First-principles data

| crystal | space group | functional | remark | highest phonon wavenumber at q = 0 (without LO–TO splitting) [cm^-1] |
|---|---|---|---|---|
| orthorhombic Sr₂InTiS₅ | Cmc2₁ | r2SCAN | without LO-TO splitting | 380 |